First-principles data

We ran r2SCAN+rVV10 on CNNaS (Pnma, No. 62) and found that its energy of formation is -0.46 eV per atom. Experimentally, it has a formation enthalpy of -39.94 kcal/mol (298 K).

We ran r2SCANh on AsGa8Mg4N15Sn4 (Cm, No. 8) and found that its energy of formation is -0.46 eV per atom.

We ran DFT (r2SCAN) on Ni5Sc (F-43m, No. 216) and found that its energy of formation is -0.23 eV per atom.

When Fe2Co3Si (Cmmm) is calculated with DFT (r2SCAN), the energy of formation is -0.31 eV per atom.

When AsCuGeS (Pmm2, No. 25) is calculated with DFT (r2SCAN), the energy of formation is -0.16 eV per atom.

When AgBi2O4Rb (C2/m, No. 12) is calculated with optB86b-vdW, the energy of formation is -1.16 eV per atom.

When Na8Tl7Ni8SbF48 (P3) is calculated with hybrid DFT (HSE06), the energy of formation is -2.32 eV per atom.

We ran r2SCAN+rVV10 on K2SiTe4Zn (I-42m, No. 121) and found that its energy of formation is -0.73 eV per atom.

We ran DFT (r2SCAN) on TaV2C (Cmcm) and found that its energy of formation is -0.44 eV per atom.

When Rb2In2B2P4O16(OH)2 (P-1) is calculated with DFT (r2SCAN), the energy of formation is -2.30 eV per atom.

We ran DFT (r2SCAN) on AgPb3Zr5 (P63/mcm, No. 193) and found that its energy of formation is -0.34 eV per atom.

When PuRu2Si2 (I4/mmm, No. 139) is calculated with DFT (r2SCAN), the energy of formation is -0.83 eV per atom.

When CCo3Nb3 (Fd-3m, No. 227) is calculated with DFT (r2SCAN), the energy of formation is -0.25 eV per atom.

We ran DFT (r2SCAN) on Cu4MgY (F-43m, No. 216) and found that its energy of formation is -0.23 eV per atom.

When Ga3Mg10Zn3 (P-62m, No. 189) is calculated with DFT (r2SCAN), the energy of formation is -0.10 eV per atom.

When CuO8TmW2 (P2/c, No. 13) is calculated with hybrid DFT (HSE06), the energy of formation is -2.30 eV per atom.

We ran DFT (r2SCAN) on O9Te2V2 (Fdd2, No. 43) and found that its energy of formation is -1.82 eV per atom.

When Cu2GeSe2Te (Imm2, No. 44) is calculated with DFT (r2SCAN), the energy of formation is -0.23 eV per atom.

We ran DFT (r2SCAN) on Be2F8K2Pb (R-3m, No. 166) and found that its energy of formation is -3.22 eV per atom.

We ran r2SCAN+rVV10 on AgCrP2Se6 (C2, No. 5) and found that its energy of formation is -0.35 eV per atom.

When ScRh4Si2 (Pnma) is calculated with DFT (r2SCAN), the energy of formation is -1.03 eV per atom.

We ran DFT (r2SCAN) on β-Co (non-spin-polarized) and found that its energy of formation is 0.50 eV per atom. Measurements on Co (β, fcc, Fm-3m) find a formation enthalpy of 0.11 kcal/mol (298 K, relative to α hexagonal Co).

When B3LaNiO7 (Cmme, No. 67) is calculated with r2SCANh, the energy of formation is -2.79 eV per atom.

We ran DFT (r2SCAN) on α-TiO (C2/m) and found that its energy of formation is -2.75 eV per atom. When it is measured, the formation enthalpy is -519.61 kJ/mol, or -2.6927 eV/atom (s-A (low-temperature), 298 K).